Q: What does RPBE//rev-vdW-DF2 give for SiHF adsorbate on Mo₅Si₃(110), Si-terminated (remark: the same calculation in rev-vdW-DF2 missed its lab check)?
A: The E_form (ref. HF(g), SiH₄(g), H₂(g)) is -1.46 eV.

Q: What does HSE06 give for Ti_Si in the Mo(110)/a-SiO₂/Mo(110) stack with 1.8 excess O per nm² (2.5 Å from the outermost electrode plane at interface 1, site bonded to 4 O, 8.9×10¹³ cm⁻²) (remark: one site in one model; includes another atom's leaving its site; includes a wider rearrangement of the stack; a hybrid's energy for a metal is a doubtful reference; not checked against measurements)?
A: The formation energy at the electrode's Fermi level (against hcp Ti and Si) is -1.99 eV.